We ran SevenNet-0 (machine-learned potential) on Ga5AlN6 in P3m1 (-1.2% biaxial strain in the (10-10) plane) and found that its strain energy per atom is 3.504 meV atom⁻¹ and its ⟨σ∥⟩ (tension positive) is -4.091 GPa.
When Ba2SrTi3O9 in Pmm2 (-3.6% uniaxial strain along [001], other dimensions held) is calculated with PBE, the strain energy per atom is 6.648 meV atom⁻¹ and the stress along the uniaxial loading direction (positive for tension) is -4.677 GPa.
When Cd3SSe2 in Cm (-1.5% uniaxial strain along [001]) is calculated with Stillinger-Weber (force field), the strain energy per atom is 1.812 meV atom⁻¹ and the stress along the uniaxial loading direction (positive for tension) is -1.444 GPa.
When ordered W0.5Mo0.5O3 in P2_1/m (+1.5% biaxial strain in the (001) plane, other dimensions held) is calculated with rev-vdW-DF2, the strain energy per atom is 5.021 meV atom⁻¹ and the ⟨σ∥⟩ (tension positive) is 4.467 GPa.
We ran RPBE on LiNbO3 in Pna2_1 (-1.2% biaxial strain in the (001) plane) (remark: doubtful: it includes the strain energy of another functional's geometry) and found that its strain energy per atom is 9.674 meV atom⁻¹.
We ran PET-OMAD-S (machine-learned potential) on Zr2TlC MAX phase (+3% biaxial strain in the (11-20) plane, other dimensions held) and found that its strain energy per atom is 25.37 meV atom⁻¹ and its ⟨σ∥⟩ (tension positive) is 7.026 GPa.
When α-quartz SiO2 in P3_221 (-1% biaxial strain in the (0001) plane) is calculated with Tersoff (force field), the strain energy per atom is 0.912 meV atom⁻¹ and the ⟨σ∥⟩ (tension positive) is -1.067 GPa.
When ordered Mg0.4Zn0.6O in Imm2 (+1.5% biaxial strain in the (010) plane) is calculated with SevenNet-0 (machine-learned potential), the strain energy per atom is 3.679 meV atom⁻¹ and the ⟨σ∥⟩ (tension positive) is 3.175 GPa.
We ran PBEsol on MgScAlO4 in R3m (-0.8% uniaxial strain along [11-20]) and found that its strain energy per atom is 0.477 meV atom⁻¹ and its stress along the uniaxial loading direction (positive for tension) is -1.612 GPa.
When ordered In0.5Ga0.5Te in I222 (-0.8% biaxial strain in the (001) plane) is calculated with MACE-MPA-0 (machine-learned potential), the strain energy per atom is 0.600 meV atom⁻¹ and the ⟨σ∥⟩ (tension positive) is -0.387 GPa.
We ran GFN1-xTB (tight binding) on ordered In0.5Ga0.5P in Pmn2_1 (-2% uniaxial strain along [100]) and found that its strain energy per atom is 2.671 meV atom⁻¹ and its stress along the uniaxial loading direction (positive for tension) is -1.823 GPa.
We ran MEAM (force field) on Fe2Co3Ni3 in Pmmm (+4.5% biaxial strain in the (001) plane) and found that its strain energy per atom is 27.86 meV atom⁻¹ and its ⟨σ∥⟩ (tension positive) is 7.673 GPa.
We ran PET-OMat-S+D3(BJ) (machine-learned potential) on YGaAl2N4 in P3m1 (-3% uniaxial strain along [0001]) and found that its strain energy per atom is 8.203 meV atom⁻¹ and its stress along the uniaxial loading direction (positive for tension) is -6.689 GPa.
We ran PBEsol on Pb4Te3Se in Pm-3m (+2% uniaxial strain along [110], other dimensions held) and found that its strain energy per atom is 2.959 meV atom⁻¹ and its stress along the uniaxial loading direction (positive for tension) is 1.551 GPa.
We ran PBEsol on Ge2Sb2SeTe4 in Cm (+0.8% biaxial strain in the (001) plane) and found that its strain energy per atom is 1.055 meV atom⁻¹ and its ⟨σ∥⟩ (tension positive) is 0.816 GPa.
We ran CHGNet 0.3.0+D3(BJ) (machine-learned potential) on LaYTaNbO8 in P2 (+1.5% biaxial strain in the (001) plane) and found that its strain energy per atom is 2.984 meV atom⁻¹ and its ⟨σ∥⟩ (tension positive) is 2.268 GPa.
When wurtzite GaSb (+1.12% shear strain between [1-100] and [11-20]) is calculated with PBEsol, the strain energy per atom is 0.316 meV atom⁻¹ and the τ_shear is 0.330 GPa.
We ran SevenNet-0 (machine-learned potential) on Ni3Fe in R-3m (-1% biaxial strain in the (0001) plane) and found that its strain energy per atom is 1.476 meV atom⁻¹ and its ⟨σ∥⟩ (tension positive) is -2.198 GPa.
We ran GFN1-xTB (tight binding) on zinc-blende AlP in F-43m (-3% uniaxial strain along [110]) and found that its strain energy per atom is 6.496 meV atom⁻¹ and its stress along the uniaxial loading direction (positive for tension) is -3.306 GPa.
We ran optB88-vdW on ordered Mg0.5Zn0.5O in R-3m (-1.2% biaxial strain in the (0001) plane) and found that its strain energy per atom is 3.288 meV atom⁻¹ and its ⟨σ∥⟩ (tension positive) is -4.228 GPa.
When rutile TiO2 in P42/mnm (-1.5% biaxial strain in the (001) plane) is calculated with PET-OMat-S (machine-learned potential), the strain energy per atom is 4.971 meV atom⁻¹ and the ⟨σ∥⟩ (tension positive) is -5.085 GPa.
When PdPTe in Cm (+1% uniaxial strain along [100]) is calculated with MACE-MPA-0 (machine-learned potential) (remark: doubtful: it relaxed to a cell whose proportions differ from the given one's by over 8%), the strain energy per atom is 0.221 meV atom⁻¹ and the stress along the uniaxial loading direction (positive for tension) is 0.349 GPa.
When ordered In0.6Al0.4As in Cm (+3% biaxial strain in the (100) plane, other dimensions held) is calculated with MACE-MPA-0+D3(BJ) (machine-learned potential), the strain energy per atom is 20.84 meV atom⁻¹ and the ⟨σ∥⟩ (tension positive) is 3.992 GPa.
We ran LDA on ordered BaZr0.5Ti0.5O3 in P4mm (+2% uniaxial strain along [100]) and found that its strain energy per atom is 4.326 meV atom⁻¹ and its stress along the uniaxial loading direction (positive for tension) is 5.218 GPa.